formula, case, theory, mean length of the stretching bonds [Å]
OH-terminated α-cristobalite SiO2(101) with 4.9 single Si-OH groups per nm², "band of the antisymmetric Mo-Cl stretch of Cl bonded to Mo (the lower in wavenumber of 2 such; one mode per cell) at the reacting site before the step O-MoCl4* + AlMe3 → O-MoMeCl3* + AlMe2Cl (earlier: MoCl5 binds at O-H and loses Cl as HCl), simulation cell of 1.6 nm²", rev-vdW-DF2, 2.298